Calculated properties

When C substituting for N (site 6 of 8) in Sc4GaAl3N8 (Cm) (1 in 24) is calculated with r2SCAN+D3(BJ)-ATM, the calculated highest occupied to lowest unoccupied eigenvalue gap is 1.124 eV.
When AlAsB5P5 (Pm, no. 6) is calculated with r2SCAN, the calculated highest occupied to lowest unoccupied eigenvalue gap is 0.126 eV.
When a Ti_Sc center in AsNi2O6Sc (R3, no. 146) (on 1 of 4 sublattice sites) is calculated with PBEsol+U (remark: doubtful: the cell's symmetry or starting geometry may have kept it from a lower structure), the calculated highest occupied to lowest unoccupied eigenvalue gap is 0.000 eV.
We ran HSE06 on a v_Se⁰ center (site 1 of 3) in Pb6Se5Te (C2/m, no. 12) (36-atom simulation cell) and found that its calculated highest occupied to lowest unoccupied eigenvalue gap is 0.000 eV.
When a Si_B center in calcite-type BO3Yb (on 1 of 8 sublattice sites) is calculated with DSH (remark: 4f levels left out; 4f moments left out), the calculated highest occupied to lowest unoccupied eigenvalue gap is 4.146 eV, the total spin moment per cell is 1 μB and the maximum local spin moment is 0.275 μB.
We ran vdW-DF2 on SnGe9Si2 (P-4m2) and found that its calculated highest occupied to lowest unoccupied eigenvalue gap is 0.000 eV.
We ran HSE06 on a Ni_Rh center in AsRhS (Pca21, no. 29) (on 1 of 8 sublattice sites) and found that its calculated highest occupied to lowest unoccupied eigenvalue gap is 0.000 eV, its total spin moment per cell is 1 μB and its maximum local spin moment is 0.998 μB.
We ran HSE06 on a neutral La-on-Y antisite in La2YNi (Pnma) (32-atom cell) and found that its calculated highest occupied to lowest unoccupied eigenvalue gap is 0.000 eV.